DFT results

1. CaAl2Te4 [P4/nbm], Ca vacancy: r²SCAN+rVV10 with HSE06 band edges zero-phonon transition energy for electron capture by the q = 0 defect 1.43 eV, reorganization energy for electron capture by the q = 0 defect 0.94 eV, mean energy of the phonons coupled to electron capture by a center of charge 0 17 meV, classical energy barrier to non-radiative electron capture by the defect in charge state 0 0.06 eV
2. Zn2GeSiN4 [I-4], Si vacancy: r²SCAN with HSE06 band edges (remark: further charges may be stable) no. of unpaired electrons for defect charge -3 1, no. of unpaired electrons for defect charge -4 0.00
3. SnMgAsP [#24], Al(Sn) center: r²SCAN+rVV10 with HSE06 band edges transition level ε(0/1-) measured from the VBM 0.04 eV, transition level ε(0/1-) measured down from the CBM 1.67 eV
4. AlInCu2Se4 [#121], F(Se) center, under the most favorable growth conditions for the defect: r²SCAN with HSE06 band edges formation energy E_f of the defect with charge +1 for a Fermi level at the top of the valence band 1.23 eV, formation energy E_f of the defect with charge 0 for a Fermi level at the top of the valence band 2.10 eV, formation energy E_f of the defect with charge -1 for a Fermi level at the top of the valence band 2.99 eV
5. Mg3CdS4 [P-43m], (211) surface, ending in half a plane of Mg2S2 over MgCdS2, from the bulk band edges: HSE06 VBM depth below vacuum 7.10 eV
6. cubic Sc2O3 [#206], nearest-neighbor Mg(Sc)–Mg(Sc) pair: PBE0 (remark: the host may rearrange around Mg_Sc–Mg_Sc(+1)) transition level ε(1+/0) measured from the VBM 1.06 eV
7. Pr3Rb3P4S16 [#2], Vac(Pr) center, lattice site 2i, frac. coords [0.25, 0.47, 1.0]: r²SCAN+rVV10 with HSE06 band edges (remark: further charges may be stable; 4f levels left out) transition level ε(2-/3-) measured from the VBM 1.91 eV, transition level ε(2-/3-) measured down from the CBM 1.36 eV
8. SnCd2GeP4 [#82], C(P) center: r²SCAN with HSE06 band edges transition level ε(0/1-) measured from the VBM 0.03 eV, transition level ε(0/1-) measured down from the CBM 1.37 eV
9. diamond cubic Si [#227], Au(Si) center: HSE06 (remark: at or just beyond a band edge in HSE06) transition level ε(2+/1+) measured from the VBM -0.08 eV, transition level ε(2+/1+) measured down from the CBM 1.23 eV, transition level ε(1-/2-) measured from the VBM 1.18 eV, transition level ε(1-/2-) measured down from the CBM -0.04 eV
10. Ni3CoSi8 [#221], dilute Zr impurity: r2SCAN (remark: it replaces Si; with a chemical potential of -0.21 eV for the replaced atom) solution enthalpy referenced to the pure solute element 0.46 eV
11. Y3Rh2Si3 [Cmcm], dilute P solute: r2SCAN (remark: it replaces Si; with a chemical potential of -1.31 eV for the replaced atom) solution enthalpy referenced to the pure solute element -2.51 eV
12. PtBa3S2(103) surface [#71], PtBa3S2 termination above PtBa3S2, from the bulk band edges: HSE06 electron affinity (EA) 1.92 eV
13. ThNBr [P4/nmm], N on Br's site, in the growth that favours it most: r²SCAN+rVV10 with HSE06 band edges (remark: further charges may be stable) formation energy E_f of the defect with charge -2 for a Fermi level at the top of the valence band 7.38 eV
14. InAu2Dy2(110) surface [#127], Dy termination above 2 In and, on the other side, Au termination above Dy2Au2: r2SCAN averaged surface energy E_surf 1.29 J m-2, mean tensile surface stress averaged over in-plane directions 1.5 N/m
15. VZn2BiO6 [#2], N(O) center, 2i site at (0.44, 0.62, 0.19), under the growth conditions most favorable for the defect: r²SCAN with HSE06 band edges energy of defect formation with the Fermi level at the gap centre 2.60 eV
16. InIrCoZr(110) surface [#216], InIrCoZr termination above InIrCoZr: r2SCAN half the trace of the surface stress tensor (tensile positive) 3.0 N/m
17. Mo6LaSe8(11-20) surface [#148], a half-occupied layer of Se termination above a half-occupied layer of Se and Mo: r2SCAN work function 5.12 eV
18. WSe2 [P63/mmc], N migration by the vacancy mechanism, bulk 2H, on Se's site, paired with a vacancy of Se, charge +1: r2SCAN migration barrier in the (0 0 1) plane 3.44 eV, highest transition state energy for dopant hopping 3.44 eV
19. A-site-ordered perovskite Fe4Cu3SrO12(211) surface, O termination above SrFe (out of SrCuFe2), O, O and O and, on the other side, O termination above CuFe (out of SrCuFe2) and O: r2SCAN averaged surface energy E_surf 1.14 J m-2, mean tensile surface stress averaged over in-plane directions 0.4 N/m
20. Ca5Al2P6 [Pbam], self-trapped hole: r2SCAN (remark: no self-trapped carrier was found) polaron binding energy 0.00 eV
21. X2 phase Y2SiO5(10-1) surface, O termination above O and Y, from the bulk band edges: r2SCAN VBM depth below vacuum 7.34 eV
22. In2Cu2TeS3 [#5], S(Te) center, under the most favorable growth conditions for the defect: r²SCAN with HSE06 band edges energy of defect formation with the Fermi level at the gap centre -0.08 eV
23. zircon-type ScPO4 [#141], H(i) center, under the most favorable growth conditions for the defect: r²SCAN with HSE06 band edges formation energy E_f of the defect with charge +1 for a Fermi level at the top of the valence band -1.71 eV, formation energy E_f of the defect with charge -1 for a Fermi level at the top of the valence band 7.90 eV
24. Tb2Ti2O5S2 [I4/mmm], Ho on Tb's site, in the growth that favours it most: r²SCAN with HSE06 band edges energy of defect formation with the Fermi level at the gap centre 0.05 eV